Calculated properties

RPBE//rev-vdW-DF2 predicts that the reaction (CH3)3CNH* → (CH3)3CN* + H* on Si-terminated tetragonal MoSi2(112) (remark: not checked against measurements) has a reaction energy at infinite separation of the adsorbed species of 0.26 eV. optB88-vdW//rev-vdW-DF2 predicts that MoF$_{4}$_ads → MoF$_{3}$_ads + F_ads on silicon-terminated Mo$_{5}$Si$_{3}$(110) (remark: this method puts whole depositions too far uphill) has a reaction energy at infinite separation of the adsorbed species of -0.73 eV. optB88-vdW//rev-vdW-DF2 predicts that the reaction SiCl(CH3)2* → SiClCH3* + CH3* on Ni(111) (remark: not checked against measurements) has a reaction energy at infinite separation of the adsorbed species of 0.08 eV. rev-vdW-DF2 gives the reaction Mo(C2H4)Cp2Cl* → MoCp2Cl* + C2H4* on Mo(110) (remark: this method puts whole depositions too far uphill) a reaction energy at infinite separation of the adsorbed species of -0.04 eV. optB88-vdW//r2SCAN+rVV10 predicts that the reaction C4H12NOSi* + H* → C4H13NOSi at a full inhibitor layer of bis(dimethylamino)dimethylsilane (bound by SiMe2(NMe2)2 + H* → SiC4H12N* + C2H7N; 1.4 per nm²) on Cu$_{2}$O(100) with bridging OH at an areal density of 5.6/nm², standing in for copper's native oxide (1.43 nm² surface unit cell) (remark: r2SCAN+rVV10 missed its lab check on layers' densities and losses) has an E$_{rxn}$, adsorbed final state of 1.93 eV. RPBE//rev-vdW-DF2 predicts that the reaction Mo(NH2)(Cp)* → Mo(Cp)* + NH2* on Mo/N-terminated β-Mo2N(001) (remark: this method puts whole depositions too far uphill) has a reaction energy at infinite separation of the adsorbed species of 0.14 eV. r2SCAN+rVV10//rev-vdW-DF2 predicts that SiHI$_{2}$_ads → SiHI_ads + I_ads on silicon-terminated NiSi$_{2}$(111) (remark: not checked against measurements) has a reaction energy at infinite separation of the adsorbed species of -0.13 eV. ωB97M-V//r2SCAN+rVV10 with a CCSD(T) cluster correction predicts that the reaction Cl* + H* → HCl(g) (recombinative desorption; both atoms leave one Ge atom) with both atoms from the first of two neighbouring top atoms that aren't dimerised (GeH-Cl and GeH-H) on otherwise H-covered Si(001)-2×1, with its top layer of Ge (2.36 nm² cell) (remark: not checked against measurements) has an overall reaction energy, products separated of 1.59 eV, an energy change of reaction up to the adsorbed products of 1.44 eV and an E$_{des}$ of the gaseous product of 0.15 eV. rev-vdW-DF2//r2SCAN+rVV10 gives the reaction Sc (adatom) + Ga (top layer) → Sc (top layer) + Ga (adatom) (an adatom's exchange into the top layer) on GaN(11$\bar{2}$0) clean surface (surface cell area 1.14 nm²) (remark: not checked against measurements) an energy of the products relative to the reactants of -1.80 eV and a ΔE$_{r}$ to the product at the lowest-energy site found of -2.00 eV. HSE06-D3(BJ)//r2SCAN+rVV10 gives the reaction SiH4 → SiH3* + H* (opening one of the surface's Si-Si bonds) on silicon (100) surface, 2×1 dimer reconstruction, with one hydrogen atom on each dimer atom (1.18 nm² surface unit cell) (remark: not checked against measurements) an energy of the adsorbed products relative to the separated reactants of -0.34 eV. r2SCAN+rVV10//rev-vdW-DF2 predicts that the reaction AlHI2* → AlHI* + I* on Al/Sc-terminated Al3Sc(111) (remark: this method puts whole depositions too far uphill) has a reaction energy at infinite separation of the adsorbed species of -0.25 eV. ωB97M-V//r2SCAN+rVV10 gives the reaction O-H* + B2H6 → O-B2H5* + H2 on OH-terminated amorphous Al$_{2}$O$_{3}$ (7.2 OH nm⁻²) (1.11 nm² surface unit cell) (remark: not checked against measurements; one patch of a glass that a learned potential made; the slab has a lower form) a reaction energy from the separated reactants to the separated products, with the surface annealed of -0.75 eV.